{"formula": "CoPt5", "sg": "C2/m", "case": "at 16 GPa", "xc": "MACE-MPA-0 (machine-learned potential)", "bulk modulus B [GPa]": 330}
{"formula": "Cu3Ti2", "sg": "Cmcm", "xc": "EAM (force field)", "remark": "doubtful: it relaxed to a cell whose proportions differ from the given one's by over 8%", "bulk modulus B [GPa]": 113}
{"formula": "Sr4As2O", "sg": "I4mm", "xc": "DFT-PBEsol", "bulk modulus B [GPa]": 51}
{"formula": "V3Mo3Ge2", "sg": "Pmm2", "xc": "MACE-MPA-0 (machine-learned potential)", "bulk modulus B [GPa]": 202}
{"formula": "CClN", "sg": "R3m", "xc": "rVV10", "bulk modulus B [GPa]": 12}
{"formula": "PbRhZrLi", "sg": "F-43m", "xc": "DFT-PBEsol", "bulk modulus B [GPa]": 127}
{"formula": "Ga2Si2Se7", "sg": "C2/m", "xc": "DFT-r2SCAN", "bulk modulus B [GPa]": 44}
{"formula": "AuTa3", "sg": "Cmmm", "case": "at 8 GPa", "xc": "DFT-PBEsol", "bulk modulus B [GPa]": 243}
{"formula": "cubic Laves phase Ir2La", "xc": "DFT-PBEsol", "bulk modulus B [GPa]": 195}
{"formula": "Li2GeF6", "sg": "R3", "xc": "PET-MAD-S 1.6 (machine-learned potential)", "bulk modulus B [GPa]": 41}
{"formula": "Au2Rh2Ca4CN", "sg": "I4/mmm", "case": "on the lattice of Sr4Rh2Au2CN", "xc": "DFT-PBEsol", "bulk modulus B [GPa]": 47}
{"formula": "NiMn5", "sg": "P-62m", "xc": "DFT-r2SCAN", "bulk modulus B [GPa]": 302}
{"formula": "Nb5Ta4", "sg": "I4/mmm", "xc": "DFT-PBEsol", "bulk modulus B [GPa]": 195}
{"formula": "FeIrO4", "sg": "I41md", "xc": "MACE-MPA-0 (machine-learned potential)", "bulk modulus B [GPa]": 197}
{"formula": "ordered Mg0.5Hg0.5S", "sg": "P3m1", "xc": "DFT (LDA)", "bulk modulus B [GPa]": 64}
{"formula": "GaCoSc2", "sg": "P4/mmm", "xc": "DFT-PBEsol", "bulk modulus B [GPa]": 101}
{"formula": "Ir2Co2PtAl5", "sg": "C2/m", "xc": "PET-OMat-S (machine-learned potential)", "bulk modulus B [GPa]": 192}
{"formula": "Np2KTe6", "sg": "Immm", "xc": "SevenNet-l3i5 (machine-learned potential)", "bulk modulus B [GPa]": 27}
{"formula": "ordered Hf0.75Zr0.25N", "sg": "Pm-3m", "xc": "DFT-PBEsol", "bulk modulus B [GPa]": 288}
{"formula": "FeRe5", "sg": "Cmmm", "xc": "DFT-PBEsol", "bulk modulus B [GPa]": 364}
{"formula": "Ti6Ge2Pt", "sg": "P-62m", "case": "on the lattice of Ti6Ge2Si", "xc": "PET-MAD-S 1.6 (machine-learned potential)", "bulk modulus B [GPa]": 141}
{"formula": "BiLa2As", "sg": "P4/mmm", "xc": "DFT-r2SCAN", "bulk modulus B [GPa]": 59}
{"formula": "CuMnZrS4", "sg": "Imma", "xc": "PET-OMat-S (machine-learned potential)", "bulk modulus B [GPa]": 59}
{"formula": "In2GaAl2N5", "sg": "I-4m2", "xc": "DFT-PBEsol", "bulk modulus B [GPa]": 170}